Simulation summary

SCAN run on orthorhombic ZrAuZnSn (space group No. 47) finished: heat of formation = -0.50 eV atom⁻¹
r²SCAN run on cubic Y₆Al₂O (space group No. 225) finished: heat of formation = -0.90 eV atom⁻¹
GGA-PBEsol run on triclinic In₂AlGa₃N₆ (space group No. 1) (remark: doubtful: two programs disagree under PBEsol) finished: heat of formation = -0.50 eV atom⁻¹
r²SCAN+D3(BJ) run on Bi4Se4IBr2Cl (space group Cm) finished: heat of formation = -0.70 eV atom⁻¹
HSE run on Zn3CdHg2Se4Te2 (space group Cm) finished: heat of formation = -0.57 eV atom⁻¹
r²SCAN run on cubic CrRh₃ (space group No. 221) finished: heat of formation = -0.15 eV atom⁻¹
HSE run on trigonal YTlGeI₆ (space group No. 149) finished: heat of formation = -1.08 eV atom⁻¹
MACE-MPA-0+D3(BJ) (machine-learned potential) run on monoclinic AgCu₃O₂ (space group No. 3) finished: heat of formation = -0.34 eV atom⁻¹
GGA-PBEsol run on rhombohedral Yb₂BiTe (space group No. 166) (remark: doubtful) finished: heat of formation = -1.13 eV atom⁻¹
PET-OMAD-S (machine-learned potential) run on orthorhombic AlB₂N₃ (space group No. 44) finished: heat of formation = -1.19 eV atom⁻¹
LDA run on monoclinic YFCl₂ (space group No. 15) (remark: doubtful: it includes the strain energy of another functional's geometry) finished: heat of formation = -3.17 eV atom⁻¹
LDA run on tetragonal SrPt₂In₂ (space group No. 139) finished: heat of formation = -0.70 eV atom⁻¹